Computed values

Compound, System, Method, Remark, Result
m-HfO2, "Zr–O complex (Zr_Hf–O_i), charge -1, spin 1/2, about C1 symmetry, nucleus: Zr with 8 O at 2.06 to 2.38 Å, part of the defect, 2.35 Å from the atom with the most spin", HSE, this charge is never the stable one, quadrupolar coupling constant of ⁹¹Zr -35.4 MHz; ηQ 0.75; Voronoi spin population of the atom -0.004 electrons; s-orbital spin population in the atom's PAW sphere -0.001 electrons; atomic d spin population ρd (PAW sphere) -0.004 electrons
corundum (Al2O3), "Ga–La complex (GaAl–LaAl), charge -1, spin 1/2, about C1 symmetry, nucleus: Al with 6 O at 1.84 to 1.98 Å, 3.67 Å from the atom with the most spin", HSE, "this charge is never the stable one; the sign means little, as η is near 1", ²⁷Al quadrupolar coupling constant -2.82 MHz; ηQ 0.97
α-cristobalite SiO2(101) at a hydroxyl coverage of 4.9 nm⁻² (one OH per silanol Si), "reaction O-BEt2* + NH3 → O-BEt(NH2)* + C2H6 (co-reactant's ligand exchange; following O-H* + BEt3 → O-BEt2* + C2H6; the grafted B is bonded to one O of the surface), cell area 1.63 nm²", HSE06-D3(BJ)//r2SCAN+rVV10 with a ωB97M-V cluster correction, not checked against measurements, "adsorption energy prior to reaction (negative values indicate binding) -0.85 eV; reaction energy from separated reactants to separated products -1.20 eV; energy of reaction with all products still adsorbed, relative to the isolated reactants -1.16 eV; energy required to desorb the gaseous product -0.03 eV"
β-Ga2O3, "Ca–N complex (CaGa–NO), q = +3, S = 1/2, O site (3 Ga neighbors, d_avg = 1.91 Å) and Ga site (6 O neighbors, d_avg = 2.00 Å), point group ~C1", DD-PBE0 on HSE06 geometries, -, total calcium spin population 0.00 electrons; total gallium spin population 0.03 electrons; total nitrogen spin population 0.65 electrons; total oxygen spin population 0.32 electrons
B at an W site in a-W64B20N16, averaged over sites, PBEsol on r2SCAN geometries, not checked against measurements; a learned potential made the glass, "formation energy of the substitutional atom, bulk B and W references 1.20 eV"
bare Si0.5Ge0.5(100) slab with surface dimers buckled in a p(2 × 2) pattern, "Al atom (in C4H10AlO; bonded to O and C, and to Ge of the surface) of reacted AlMe2(OiPr) (split into C4H10AlO (on Ge and Si) and CH3 (on Si)), coverage 0.82 × 10¹⁴ cm⁻²", PBEsol ΔSCF on r2SCAN+rVV10 geometries, "its lab check passed, but had no case like this; one random arrangement of the alloy; its calibration, in a metal, may not carry over; other products may be lower", binding energy Eb of the aluminum 2p3/2 level with respect to the vacuum level of the surface without adsorbates (calibrated to one measured line) 78.91 eV
the reaction HCOOH* → CHOH* + O* on Rh(111) precovered with 1.9 (EtCp) per nm², 1.57 nm² cell, r2SCAN+rVV10//rev-vdW-DF2, the same calculation in rev-vdW-DF2 missed its lab check on clean surfaces' barriers; the slab's lower magnetic state isn't used, activation energy from the adsorbed reactant 0.93 eV; reverse Ea relative to isolated adsorbed products 0.70 eV
a shorted capacitor of tetragonal (P4mm) PbZr0.5Ti0.5O3 (001) between Pd(001) electrodes, "17 cation planes thick, ending in (Zr,Ti)O2, ordered alloy, fcc Pd strained to fit the film, abrupt single-domain model", LDA on r2SCAN+rVV10 geometries, not checked against measurements; sensitive to spin, "E⊥ in the film (normal to the film plane, negative if opposing P) -3.2 MV/cm"
bare Ru(0001), "band of the wag of H bonded to Ru and Si (the higher in wavenumber of 2 such; one mode per cell) at the reacting site before the step Cl* + SiH3* → SiH3Cl (earlier: SiH3Cl dissociates at its bond to Cl), 1.0 nm² cell", rev-vdW-DF2, not checked against measurements, out-of-plane IR intensity per cell 0.2 km/mol
a free-standing (001) film of 6 cation layers cut from monoclinic (P21/c) Hf0.5Zr0.5O2, "Hf and Zr in alternate planes, 2×1 cell, bare, doped with 1 La for Hf and 1 interstitial H per 53 Å² cell, dopants in the second cation layer at the face with the lower vacuum level before doping", one-shot HSE06 on r2SCAN+rVV10 orbitals and geometries, the same calculation in r2SCAN+rVV10 missed its lab check; includes a move of the H to the surface, energy change on moving La from the middle of the film to the given site (negative if favorable) -0.267 eV per La
third transition state in the aqueous cleavage of the Si-Si bond of Si(OH)3-Si(GeH3)3 (a cluster model of SiGe) by OH⁻, "3 further explicit waters, etchant at 1 mol/L, associative path; at this point: H transfer", ωB97M-V/SMD//B3LYP-D4, -, net atomic charge of the silicon centre from intrinsic atomic orbitals 1.89 e; IAO charge on the leaving Si -0.17 e
β-Si3N4(10-10) slab capped with 4.5 NH2/nm² and 4.5 NH/nm², "etch step (*N)3SiF + HF(g) + H2O(g) → (*N)2SiF2 + *NH + H2O(g) (HF breaking the Si-N back bond, with H2O as the proton's relay), cell area 1.32 nm²", r2SCAN+rVV10, -, newly formed Si–F bond distance in the product state 1.60 Å; newly formed N–H bond distance in the product state 1.02 Å
bare wurtzite ZnO(10-10), "ordered monolayer of the thiol C12H23F3S (R-SH → RS* + H*, R = 12,12,12-trifluorododecyl, H* on a surface anion), packing density 2.98 molecules/nm², 1 per supercell", rev-vdW-DF2, this kind of calculation missed its lab check, "monolayer thickness (top atom of the uncoated surface to top atom of the molecules, excluding H) 11.2 Å"
2H-WSe2 (P63/mmc) with N on 1% of the Se sites (3.2×10²⁰ cm⁻³), "bulk layered crystal, periodic array of neutral dopants, at the undoped r2SCAN+rVV10 lattice, no spin-orbit coupling", LAK on r2SCAN+rVV10 geometries, not checked against measurements; its carriers are neither clearly free nor bound, "energy of the conduction valley at 0.25 along K→H above the CBM, undoped host 0.261 eV; doped-minus-undoped energy of the conduction valley at 0.25 of the way from K to H relative to the conduction band edge -0.027 eV; K valley depth below the valence band maximum (undoped host) 0.222 eV"
bare RuO2(110), "ordered monolayer of the amine C12H27N (R-NH2 → RNH2*, R = dodecyl), 3.4 molecules per nm², 2 per cell", optB88-vdW on rev-vdW-DF2 geometries, not checked against measurements; r2SCAN+rVV10's magnetism here may be an artefact; noisy by about 0.05 eV, work function of the bare surface 5.76 eV
gaseous MoCl4(OtBu), name: (tert-butoxo)tetrachloromolybdenum, binary-encounter-Bethe (BEB) theory on G0W0 levels//ωB97X-D3(BJ), not checked against measurements, Maxwellian electron-impact ionization rate coefficient at Te = 2 eV 6.8e-16 m³/s; Maxwellian electron-impact ionization rate coefficient at Te = 3 eV 6.1e-15 m³/s; Maxwellian electron-impact ionization rate coefficient at Te = 5 eV 4.2e-14 m³/s; Maxwellian electron-impact ionization rate coefficient at Te = 10 eV 2.2e-13 m³/s
Si, "In–Cr complex (In_Si–Cr_i), charge +1, spin 2, about Cs symmetry, nucleus: Si with 4 Si at 2.32 to 2.36 Å, 4.84 Å from the atom with the most spin, mean of 2 alike", DD-PBE0 on HSE06 geometries, the isotropic part lacks core polarization, ²⁹Si isotropic hyperfine coupling constant -5.74 MHz; anisotropic HF interaction constant b for ²⁹Si (defined by A∥ = a + 2b) -0.36 MHz